Computed values

Compound, Space group, Method, Shear modulus μ [GPa], Young's modulus [GPa]
Rh7MoSe36Cl24, P1, r²SCAN+rVV10, 9, 23
Ba2 Cu1 La4 O10 Pt1, Cmmm, r²SCAN+U, 53, 140